compound; space group; functional; result
ZrTa2N; P4/nmm; MS-B86bl; mean atomic volume 15.3 Å³/atom
Rb2Mg2AsBi; P4mm; MN15; theoretical lowest direct bandgap 1.961 eV